Simulation summary

r2SCAN run on RbNbO3 [R3m] finished: density = 5.48 g/cm³, energy above competing phases = 28 meV/atom, cohesive energy = 5.84 eV/atom
r2SCAN run on Sr₂(CO₃)F₂ [Cm, #8] finished: density = 3.92 g/cm³, energy above competing phases = 71 meV/atom, cohesive energy = 5.74 eV/atom